DFT results

Task: estimate the r²SCAN+rVV10 result for the etch step (*O)3SiF + HF(g) → (*O)2SiF2 + *OH (HF breaking the Si-O back bond, with a neighbouring group of the surface as the proton's relay) on amorphous SiO2 surface with 4.1 OH nm⁻² (Si site with initial d(Si–F) = 1.58 Å and d(Si–O) = 1.60, 1.61, 1.63 Å, 1.45 nm² supercell) (remark: one patch of a glass that a learned potential made; one site of one small amorphous model; the reference surface relaxed to a lower form; the surface is metastable, as it has a lower form).
Answer: zero-point correction to the activation barrier (from the adsorbed state) -0.07 eV, zero-point correction to the transition-state energy (relative to the separated reactants) 0.01 eV, zero-point correction to the adsorption energy before reaction 0.08 eV and zero-point correction to the reaction energy (from the separated reactants to the product) 0.09 eV

Q: What does r²SCAN+rVV10 give for the etch step (*Si)Si(OH)3 + H2O(g) + H2O(g) → *SiH + H2O(g) + Si(OH)4(g) (H2O breaking the last Si-Si back bond, with a second H2O as the proton's relay; once the site has reacted with 2 H2O) on H-terminated Si(111) (one H per surface Si atom) (1.15 nm² slab model)?
A: The zero-point correction to the activation barrier (from an intermediate) is -0.03 eV, the zero-point correction to the transition-state energy (relative to the separated reactants) is 0.21 eV and the zero-point correction to the co-adsorption energy of both molecules before reaction is 0.20 eV.